| compound | system | theory | remark | surface energy [J/m²] | water coverage [H2O per nm²] |
|---|---|---|---|---|---|
| (210) surface of antipolar orthorhombic (Pbca) ZrO2 | long axis a, with water at a chemical potential of -1.0 eV from a free molecule's energy at 0 K, lowest termination found | r2SCAN+rVV10 | not checked against measurements | 1.87 | 0 |